- Fr2HfCl6 (francium hafnium chloride) (space group I4/mmm, #139): HSEsol energy of formation -2.11 eV per atom